First-principles data

Within DFT (PBEsol), orthorhombic CuTaS3 (Pnma) is found to have an electron effective mass of 0.77 m_e.
Within AM05, hexagonal TiSiC2 (P6_3mc) is found to have an electron effective mass of 0.68 m_e.
orthorhombic Sc2In2AlN5 (Imm2) (+6.75% shear strain between [100] and [010]) was studied in DFT (PBE), where its electron effective mass equals 0.17 m_e.
Within r2SCAN+D4, monoclinic MgZnCl4 (C2/m) (+0.8% biaxial strain in the (100) plane) is found to have an electron effective mass of 0.50 m_e.